DFT results

hafnon (hafnium orthosilicate), interstitial sodium (Na(i)) diffusion, path: the lowest for long-range travel along one line, charge +1 by DFT (PBEsol) (remark: not checked against measurements) => migration energy 0.15 eV, ΔV_m (> 0 if the migration barrier rises under compression) 0.5 Å³, ∂E_m/∂ε_biax in the (001) plane, tensile strain positive -24 meV/%, change in migration barrier per unit tensile strain, uniaxial stress along [100] -11 meV/%
lithium aluminide in #227, substitutional Li on the Al sublattice paired with a single Al vacancy by DFT (r2SCAN) (remark: this method missed its lab check on diffusion in compounds; its lowest form is Li vacancy plus 2 × Li on Al's site) => migration energy 1.36 eV, activation energy for migration, measured from the lowest-lying metastable configuration on the path 1.19 eV, transition-state energy referenced to the unreconstructed defect 1.01 eV
fcc Ir in Fm-3m, Ir migration by the vacancy mechanism, path: a nearest-neighbour hop by DFT (PBEsol) => migration energy 2.78 eV
Al adatom on the Al-terminated (210) surface of CsCl-type RhAl, bulk-truncated surface, most stable termination by RPBE (remark: the same calculation in r2SCAN missed its lab check on pure metals' adatoms) => diffusion barrier E_m along [001] 0.23 eV, effective diffusion barrier along [001], formation energy plus migration barrier, stoichiometric crystal at 300 °C 1.44 eV, barrier height for migration crosswise to [001] 1.00 eV, E_a of diffusion ⊥ [001], formation energy included, stoichiometric crystal at 300 °C 2.21 eV
nickel monosilicide in #62, vacancy-assisted magnesium migration, Si sublattice, paired with V_Si, lattice parameters b < a < c by DFT (r2SCAN) (remark: not checked against measurements; an upper bound; activation energies built on it missed their lab check) => diffusion barrier along [010] 1.45 eV, upper bound on the barrier to 3D long-range migration, E_m 1.74 eV, energy of the highest solute–vacancy exchange transition state above the lowest-energy solute–vacancy pair 0.31 eV
tantalum mononitride in #187, vacancy-assisted silicon migration, substituting for N, as a complex with a vacant N site by RPBE on r²SCAN geometries (remark: not checked against measurements; activation energies built on it missed their lab check) => in-plane migration barrier, (001) plane 4.12 eV, upper bound on the barrier to 3D long-range migration, E_m 7.08 eV, energy of the highest solute–vacancy exchange transition state above the lowest-energy solute–vacancy pair 2.90 eV
OsAl in #221, osmium-site vacancy (V(Os)) by DFT (r2SCAN) (remark: this method missed its lab check on diffusion in compounds; uses lower magnetic states in which it wasn't relaxed) => migration energy 2.86 eV, Q (formation plus migration), stoichiometric crystal at 300 °C 4.35 eV
the Al adatom on Al/Sc-terminated C15 Al2Sc(110), ideal cut, lowest-energy termination by RPBE (remark: the same calculation in r2SCAN missed its lab check on pure metals' adatoms; uses lower magnetic states in which it wasn't relaxed; this ideal face wouldn't be stable in equilibrium) => diffusion barrier E_m along [-110] 1.55 eV
lutetium monosilicide in #63, V_Lu–V_Si complex by RPBE (remark: the same calculation in r2SCAN missed its lab check on diffusion in compounds) => migration energy along the c axis 1.24 eV, activation enthalpy for diffusion parallel to c, ΔH_f + ΔH_m, at stoichiometry and 300 °C 4.28 eV
diffusion of the Ti self-interstitial along the (101) twin boundary in C54 TiSi2, a, b, c in order of increasing length by RPBE (remark: not checked against measurements; a path might leave an antisite behind; may depend on the cell's width) => diffusion barrier along [010] 1.09 eV, lowest activation energy for migration along the boundary minus that in the bulk -0.07 eV, migration barrier in the easiest direction minus the bulk's, plus the segregation energy -0.09 eV
Zr adatom on the Al/Zr-terminated (001) surface of CrB-type ZrAl, ideal bulk-truncated surface by DFT (r2SCAN) (remark: this method missed its lab check on pure metals' adatoms; its lowest form is Zr on Al's site plus Al adatom; a lower path may exist; may include the magnetism of the slab's underside; uses lower magnetic states in which it wasn't relaxed; this ideal face wouldn't be stable in equilibrium) => barrier height for migration crosswise to [100] 2.29 eV, diffusion barrier across [100] measured from the lowest-energy metastable state on the pathway 1.75 eV, saddle-point energy for hopping across [100], referenced to the unreconstructed defect 1.29 eV
the Al adatom on fcc Al(311), in a larger cell of 132 sites, ideal cut by DFT (PBEsol) (remark: the same calculation in r2SCAN missed its lab check; no saddle was resolved above the path's highest minimum; the saddle point is unconfirmed) => diffusion barrier E_m along [0-11] 0.27 eV
A-lanthana, diffusion of the Mg(La)-V(La) complex, path: the lowest for long-range travel within one plane, charge -4 by DFT (r2SCAN) (remark: the pair may not be bound; not checked against measurements) => migration energy 1.45 eV
diffusion of the Si self-interstitial along the coincidence interface of Si-terminated NiSi2(111) with Si-terminated 3C-SiC(111), 9:13 heterointerface supercell, azimuthal angle 13.9°, misfit strain of 2.9% and 2.9% accommodated in SiC by DFT (PBEsol) (remark: the same calculation in r2SCAN missed its lab check; an idealized interface; a path might leave an antisite behind) => diffusion barrier along [-101] 1.69 eV, diffusion barrier along [1-21] 1.69 eV
baddeleyite-type hafnia, diffusion of the F(O)-V(O) complex, path: the lowest for long-range travel within one plane, charge +3 by hybrid DFT (HSE06) (remark: the pair may not be bound; not checked against measurements) => migration energy 1.50 eV
diffusion of the Sc self-interstitial along the coincidence interface of Al3Sc(111) with N-terminated WC-type TaN(0001), 1:4 heterointerface supercell, azimuthal angle 0°, misfit strain of -1.6% and -1.6% accommodated in TaN by DFT (r2SCAN) (remark: this method missed its lab check; an idealized interface; the defect's lowest form includes an antisite, and might come apart; a path might leave an antisite behind; the defect probably lies lower away from the interface) => diffusion barrier along [10-1] 2.75 eV, diffusion barrier along [-12-1] 2.75 eV, lowest activation energy for migration along the boundary minus that in the bulk 1.95 eV, migration barrier in the easiest direction minus the bulk's, plus the segregation energy -0.10 eV